Computed values

Task: estimate the rev-vdW-DF2 result for defect chalcopyrite In2ZnTe4 (anion: Te).
Answer: energy change on hydrolysis to give H2Te 0.23 eV per H₂O